compound, space group, theory, result
rhombohedral Ba3SiS4O, "R3m, rhombohedral", HSE06, density 3.844 g/cm³; mean distance to the nearest neighbour 2.347 Å; lattice constant a 9.239 Å; lattice constant c 10.24 Å; mean distance from the Si site to its first shell of neighbours 1.621 Å
triclinic Zn2SnSiBiAs3, "P1, triclinic", r2SCAN, density 5.817 g/cm³; mean distance to the nearest neighbour 2.469 Å; lattice constant a 5.874 Å; lattice constant b 5.915 Å; lattice constant c 7.149 Å; mean distance from the Bi site to its 4 nearest neighbours 2.719 Å
Sc3GaAlN5, R3m, r2SCAN, density 3.851 g/cm³; mean distance to the nearest neighbour 2.001 Å; lattice constant a 3.311 Å; lattice constant c 41.10 Å; mean distance from the Sc site to its 4 nearest neighbours 2.075 Å
hexagonal Ti6Si2C, "P-62m, hexagonal", r2SCAN, density 4.654 g/cm³; mean distance to the nearest neighbour 2.465 Å; lattice constant a 6.710 Å; lattice constant c 3.252 Å; mean distance from the Si site to its 9 nearest neighbours 2.620 Å
tetragonal MgHg4S3Te2, "I-4m2, tetragonal", r2SCAN, density 6.696 g/cm³; mean distance to the nearest neighbour 2.644 Å; lattice constant a 4.401 Å; lattice constant c 30.17 Å; mean distance from the Hg site to its 4 nearest neighbours 2.648 Å
monoclinic Ti10PbSi, "C2/m, monoclinic", r2SCAN, density 5.752 g/cm³; mean distance to the nearest neighbour 2.768 Å; lattice constant a 8.040 Å; lattice constant b 7.849 Å; lattice constant c 6.836 Å; β of the conventional cell 107.1 °
tetragonal Zr2Nb2Zn, "I4/mmm, tetragonal", r2SCAN, density 7.502 g/cm³; mean distance to the nearest neighbour 2.868 Å; lattice constant a 3.371 Å; lattice constant c 16.90 Å; mean distance from the Zn site to its 8 nearest neighbours 2.915 Å
orthorhombic Na4BrCl3, "Amm2, orthorhombic", r2SCAN, density 1.811 g/cm³; mean distance to the nearest neighbour 2.687 Å; mean distance from Br to its 4 nearest neighbours 2.810 Å; mean distance from Cl to its 4 nearest neighbours 2.685 Å